Calculated properties

[DFT-r2SCAN] amorphous In-Ga-Zn oxide (In:Ga:Zn = 1:4:1), O atom (bonded to 2 Ga and 1 Zn; 3.91 Å from the defect) at interstitial H (charge +1; as a hydroxyl; nearest metals Ga at 2.3 Å, Ga at 2.4 Å, Ga at 2.7 Å, Ga at 3.0 Å and Ga at 3.0 Å) (remark: such values missed their lab check; a learned potential made the glass): ¹⁷O QCC (C_Q) = 4.37 MHz, quadrupolar asymmetry = 0.82
[LAK on r2SCAN geometries] amorphous multicomponent oxide with In, Ga and Zn cations in a mole ratio of 3:2:1, O atom (bonded to 2 In and 2 Ga; to 1 In and 2 Ga without the defect; 2.71 Å from the defect) at interstitial H (charge -1; as H on metal; nearest metals In at 1.8 Å, In at 1.9 Å, Ga at 2.9 Å, Ga at 3.0 Å and Ga at 3.1 Å) (remark: such values missed their lab check; a learned potential made the glass; usually not the lowest form at this charge; includes a lasting rearrangement of the glass): ¹⁷O QCC (C_Q) = 2.09 MHz
[HSE06 on r2SCAN geometries] amorphous Ga-Zn oxide (Ga:Zn = 5:1), O atom (bonded to 3 Ga; 3.75 Å from the defect) at an O vacancy holding one H (charge -1; as H on metal; the missing O was bonded to 2 Ga and 1 Zn; nearest metals Ga at 1.4 Å, Ga at 1.8 Å, Zn at 2.8 Å, Ga at 3.2 Å and Ga at 3.3 Å) (remark: such values missed their lab check; a learned potential made the glass; metals trap two of the electrons): ¹⁷O QCC (C_Q) = 6.79 MHz